Simulation summary

1. hexagonal Al₃CoHf₃Ge₂ [P-62m, no. 189]: r²SCAN Bader volume averaged over Hf sites 15.1 Å³, Bader volume averaged over Co sites 25.1 Å³, Bader volume averaged over Al sites 8.9 Å³, Bader volume averaged over Ge sites 25.6 Å³
2. orthorhombic La₄Si₇ [C222₁, no. 20]: r²SCAN Bader volume averaged over La sites 22.9 Å³, Bader volume averaged over Si sites 23.4 Å³
3. triclinic C₂₈H₂₄N₂S₂ [P-1, no. 2]: r2SCAN+rVV10 Bader volume averaged over C sites 10.6 Å³, Bader volume averaged over H sites 6.8 Å³, Bader volume averaged over N sites 16.1 Å³, Bader volume averaged over S sites 26.2 Å³
4. orthorhombic BiSn₄Ba [Immm, no. 71]: r²SCAN Bader volume averaged over Ba sites 28.9 Å³, Bader volume averaged over Sn sites 32.5 Å³, Bader volume averaged over Bi sites 32.8 Å³
5. hexagonal Al₉Co₂La [P6/mmm, no. 191]: r²SCAN Bader volume averaged over La sites 25.2 Å³, Bader volume averaged over Co sites 34.2 Å³, Bader volume averaged over Al sites 12.3 Å³
6. tetragonal SnNi₆Sb [P4/mmm, no. 123]: r²SCAN Bader volume averaged over Ni sites 11.6 Å³, Bader volume averaged over Sn sites 14.9 Å³, Bader volume averaged over Sb sites 16.1 Å³
7. L10 HgPt: r²SCAN Bader volume averaged over Pt sites 18.3 Å³, Bader volume averaged over Hg sites 16.9 Å³
8. LuNiAl [P-62m]: r²SCAN Bader volume averaged over Lu sites 14.8 Å³, Bader volume averaged over Ni sites 23.0 Å³, Bader volume averaged over Al sites 13.2 Å³
9. monoclinic Zn₇Mn₃ [C2/m, no. 12]: r²SCAN Bader volume averaged over Mn sites 13.0 Å³, Bader volume averaged over Zn sites 14.4 Å³
10. monoclinic Zn₃CaSi₂ [C2/m, no. 12]: r²SCAN Bader volume averaged over Ca sites 14.0 Å³, Bader volume averaged over Zn sites 15.9 Å³, Bader volume averaged over Si sites 22.5 Å³
11. Na3MnTi2Se6 [P-1]: r²SCAN Bader volume averaged over Na sites 9.3 Å³, Bader volume averaged over Mn sites 12.3 Å³, Bader volume averaged over Ti sites 10.3 Å³, Bader volume averaged over Se sites 33.1 Å³
12. monoclinic BaCm₂F₈ [C2/m, no. 12]: r²SCAN Bader volume averaged over Ba sites 23.3 Å³, mean Bader volume per curium atom 16.4 Å³, Bader volume averaged over F sites 13.9 Å³
13. rhombohedral La₂Ge₂Se [R-3m, no. 166]: r2SCAN+rVV10 Bader volume averaged over La sites 23.5 Å³, Bader volume averaged over Ge sites 23.8 Å³, Bader volume averaged over Se sites 34.0 Å³
14. hexagonal CoNa₆Se₄ [P6₃mc, no. 186]: r²SCAN Bader volume averaged over Na sites 10.3 Å³, Bader volume averaged over Co sites 14.2 Å³, Bader volume averaged over Se sites 46.1 Å³
15. monoclinic Ti₂BaF₁₀ [C2/c, no. 15]: r²SCAN Bader volume averaged over Ba sites 23.8 Å³, Bader volume averaged over Ti sites 6.5 Å³, Bader volume averaged over F sites 13.9 Å³
16. tetragonal Ag₃K₄F₁₀ [I4/mmm, no. 139]: r²SCAN Bader volume averaged over K sites 20.4 Å³, Bader volume averaged over Ag sites 14.0 Å³, Bader volume averaged over F sites 15.7 Å³
17. Ni2CuZn5 [I4/mmm]: r²SCAN Bader volume averaged over Ni sites 12.7 Å³, Bader volume averaged over Cu sites 12.3 Å³, Bader volume averaged over Zn sites 12.1 Å³
18. KLiZnO2 [C2/m]: r²SCAN Bader volume averaged over K sites 17.9 Å³, Bader volume averaged over Li sites 2.8 Å³, Bader volume averaged over Zn sites 11.1 Å³, Bader volume averaged over O sites 15.8 Å³
19. tetragonal Ga₄AgNi₃La₂ [P-4m2, no. 115]: r²SCAN Bader volume averaged over La sites 21.6 Å³, Bader volume averaged over Ni sites 16.8 Å³, Bader volume averaged over Ag sites 20.1 Å³, Bader volume averaged over Ga sites 17.2 Å³
20. monoclinic Ta₂Pr₂O₇Cl₂ [C2/m, no. 12]: r²SCAN Bader volume averaged over Pr sites 16.6 Å³, Bader volume averaged over Ta sites 9.4 Å³, Bader volume averaged over O sites 13.1 Å³, Bader volume averaged over Cl sites 25.2 Å³
21. tetragonal AuPtSc₂ [P4/mmm, no. 123]: r²SCAN Bader volume averaged over Sc sites 10.5 Å³, Bader volume averaged over Pt sites 26.4 Å³, Bader volume averaged over Au sites 26.8 Å³
22. C7H6Cl4N2O2 [Cc]: r2SCAN+rVV10 Bader volume averaged over C sites 8.4 Å³, Bader volume averaged over H sites 4.2 Å³, Bader volume averaged over O sites 16.6 Å³, Bader volume averaged over N sites 15.7 Å³, Bader volume averaged over Cl sites 29.1 Å³
23. monoclinic Pd₃NiZr₂HfAs₄ [Pm, no. 6]: r²SCAN Bader volume averaged over Hf sites 13.9 Å³, Bader volume averaged over Zr sites 13.9 Å³, Bader volume averaged over Ni sites 13.2 Å³, Bader volume averaged over Pd sites 18.5 Å³, Bader volume averaged over As sites 21.1 Å³
24. Sr3Rh7Cu2 [R-3m]: r²SCAN Bader volume averaged over Sr sites 16.7 Å³, Bader volume averaged over Rh sites 19.6 Å³, Bader volume averaged over Cu sites 13.3 Å³